{"compound": "InGeSb2", "space_group": "R-3m", "method": "OFR2", "formation energy [eV per atom]": 0.06}
{"compound": "rhombohedral Au2CuSn", "space_group": "R3m", "method": "PET-OMAD-S (machine-learned potential)", "formation energy [eV per atom]": -0.03}
{"compound": "CdBiSbF8", "space_group": "Cm", "method": "TM", "remark": "doubtful: it includes the strain energy of another functional's geometry", "formation energy [eV per atom]": -2.41}
{"compound": "hexagonal LiTiNO", "space_group": "P-6m2", "method": "LDA", "formation energy [eV per atom]": -2.19}